DFT results

crystal	case	functional	remark	result
As vacancy with extra F near the As-terminated In₀.₅Ga₀.₅As(001)/Al₂O₃ interface	1.1 Å into the In0.5Ga0.5As from interface 1, the upper As-terminated (001) face of In0.5Ga0.5As against Al2O3	TASK	one site in one model; a metastable level in HSE06; the same calculation in HSE06 missed its lab check	thermodynamic charge transition level ε(+2/+1) referenced to the In₀.₅Ga₀.₅As valence band maximum 0.57 eV; thermodynamic charge transition level ε(+1/0) referenced to the In₀.₅Ga₀.₅As valence band maximum 0.18 eV
missing indium atom near the interface of In₀.₅Ga₀.₅As coherently grown on InP(001)	0.8 Å into the InP from interface 1, at a site bonded to 2 As + 2 P	HSE06	one site in one model; one charge is only metastable; the defect moves or rebonds away from this site; not converged with the cell's size; this method missed its lab check	thermodynamic charge transition level ε(+3/+1) referenced to the In₀.₅Ga₀.₅As valence band maximum -0.07 eV; energy from the +3/+1 defect transition level up to the In₀.₅Ga₀.₅As CBM 0.58 eV; thermodynamic charge transition level ε(+3/+1) referenced to the InP valence band maximum 0.39 eV; energy from the +3/+1 defect transition level up to the InP CBM 0.93 eV; thermodynamic charge transition level ε(+2/+1) referenced to the In₀.₅Ga₀.₅As valence band maximum -0.35 eV; energy from the +2/+1 defect transition level up to the In₀.₅Ga₀.₅As CBM 0.87 eV